Calculated properties

SrCaLa2Ag2Te6 (space group Pm, no. 6) / r²SCANh / calculated band gap 1.57 eV
KAuCl2(100) slab (space group C2/m, no. 12), 4.1 Å film / HSE06 / calculated band gap 5.16 eV
MgZnSSe (space group Pm, no. 6) / HSEsol / calculated band gap 3.03 eV
TaRh2Zn(100) slab (space group I4/mmm, no. 139), 8.1 Å film / HSE06 / calculated band gap 0.00 eV
Zr3Ti3Ir2 (space group R32) / HSE06 / calculated band gap 0.00 eV
L10 FeNi (space group P4/mmm) / vdW-DF / calculated band gap 0.00 eV
Ag2HgGeTe3S (space group P1, no. 1) / HSE06 / calculated band gap 0.88 eV
LaAl2Sn2 (space group Fmmm, no. 69) / HSE06 / calculated band gap 0.00 eV
Ti5SiCN3 (space group Imm2) / HSE06 / calculated band gap 0.00 eV
Sc5ZrRu6 (space group Immm), (001) surface, 13.5 Å film / HSE06 / calculated band gap 0.00 eV
Ni2AuZn, (100)-cut slab, about 8 Å thick (on the ordered crystal's own axes), with Cu for the outermost Au / HSE06 / calculated band gap 0.00 eV
CoSbTe (space group P21/c, no. 14) / PBEsol / calculated band gap 0.00 eV
Be2Zn2TeS3 (space group Cm) / DD-RSH-CAM / calculated band gap 3.33 eV
Hf5PtZn4(101) slab (space group P4/mmm, no. 123), 6.5 Å film / HSE06 / calculated band gap 0.00 eV
TaNi3, (0001)-cut slab, about 13 Å thick, with Co for the outermost Ni / PBEsol+DMFT / calculated band gap 0.00 eV
SnTeS4 (space group Pmn21, no. 31), two-dimensional crystal, 1 layer / r²SCAN+D3(BJ) / calculated band gap 1.02 eV